First-principles data

- nitrogen substituting for oxygen in amorphous InGaZnO$_{4}$, charge +1, as N bonded to an O, with O bonded to Ga at 1.85 Å, Zn at 2.26 Å, and N bonded to In at 2.16 Å, Zn at 2.20 Å, In at 2.27 Å: r²SCAN (remark: a learned potential made the glass) O-N bond length 1.501 angstrom, highest local vibrational mode frequency of the defect (harmonic, frozen host) 804 cm-1, net Bader charge of that oxygen atom -0.89 e, net Bader charge of that nitrogen atom -0.81 e
- V_O+H complex in a-InZnO with In:Zn = 1:1: r²SCAN (remark: a learned potential made the glass; not checked against measurements; leaves out levels buried in the valence band; some of its traps are shallow in r2SCAN, and may ionise in a larger cell) standard deviation over sites of the occupied Kohn-Sham defect level, charge -1 0.17 eV
- dissociative ionization of gas-phase TiCl$_{4}$(OH$_{2}$) by electron impact to give TiCl$_{3}$(OH$_{2}$)⁺ + Cl + 2e⁻: B2GP-PLYP-D3(BJ)//ωB97X-D3(BJ) (remark: not checked against measurements) 0 K thermochemical threshold energy 10.78 eV
- Bi/1T-HfSe$_{2}$ monolayer with one upper-face Se monovacancy (one Bi atom, no substrate): rev-vdW-DF2 on r²SCAN+rVV10 geometries (remark: not checked against measurements; may not be converged) E$_{a}$ for penetration of the sheet from above, from the landing site 3.83 eV, bottom-to-top penetration barrier (E$_{b}$) from the as-landed adsorbed state 1.60 eV